Calculated properties

Task: estimate the r2SCAN+rVV10 result for the (100) surface of ruarsite (RuAsS) in P21/c.
Answer: E_surf 1.20 J/m^2

Task: estimate the r2SCAN+rVV10 result for enargite-type copper thiophosphate.
Answer: formation energy per atom -0.38 eV/atom

Task: estimate the r2SCAN result for half-Heusler TaRuSb.
Answer: largest eigenvalue of κ_lat (r2SCAN, phonon BTE, T = 300 K) 22.42 W/m·K

Task: estimate the HSE06 result for LaCrOTe2 in Pnma, orthorhombic.
Answer: theoretical lowest direct bandgap 1.33 eV and theoretical SOC-corrected band gap 0.54 eV

Q: What does r2SCAN+rVV10 give for InGeSe in R-3m, rhombohedral?
A: The smallest principal value of the conduction-band effective mass tensor is 0.06 m₀, the effective electron mass mn* in the direction of largest mass is 0.07 m₀, the energy separation to the next conduction band at the CBM is 0.93 eV, the minimum energy separation to the next conduction band for states near the CBM is 0.87 eV, the energy of the lowest opposite-spin conduction state above the conduction band minimum is 0.00 eV and the hole effective mass in the lightest direction is 0.08 m₀.

Task: estimate the r2SCAN result for Sr2Au15Sn2 in R-3m, rhombohedral.
Answer: formation energy per atom -0.31 eV/atom

Task: estimate the r2SCAN result for cuspidine-type La4Ga2O9.
Answer: theoretical density 5.68 g/cm^3, formation energy with respect to competing phases -4 meV atom⁻¹ and cohesion energy 6.35 eV/atom

Q: What does r2SCAN give for Sm2NiP2 in P63/mmc, hexagonal (remark: 4f moments left out)?
A: The net magnetic moment μ is 0.00 μB per atom.

Q: What does G₀W₀@r2SCAN, with spin-orbit coupling where it matters, at 300 K give for LiInS2 in Pna21?
A: The DOS mass of holes mdh from G0W0 quasiparticle bands is 1.68 m₀.

Task: estimate the PBEsol result for the (112) surface of Pd4Cu3Al2 in I4/mmm.
Answer: E_surf 1.68 J/m^2

Q: What does r2SCAN give for Co3Al3Si4 in Im-3m?
A: The atomic volume is 13.0 Å³ per atom.

Task: estimate the r2SCAN+rVV10 result for the (101) face of orthorhombic perovskite calcium zirconate.
Answer: E_surf 1.54 J/m^2